According to rev-vdW-DF2, acetylacetonate release SiI₂OC(CH₃)(CHC(CH₃)(O))* → acac* + SiI₂* on mixed Co/Si-terminated CoSi(100) (acac: acetylacetonate) (remark: this method missed its lab check; an adsorbate has partly split; the barrier may be too low, as DFT didn't follow the whole path) has a reaction barrier measured from the adsorbed reactant of 0.62 eV. At the HSE06 on r2SCAN geometries level, an O atom (bonded to 2 In and 1 Ga at 1.81 to 2.17 Å) in amorphous In-Ga-Zn-O (In:Ga:Zn = 1:3:2) (defect-free, quenched sample 4) (remark: such values missed their lab check; a learned potential made the glass) shows a ¹⁷O quadrupolar coupling constant C_Q of 4.76 MHz.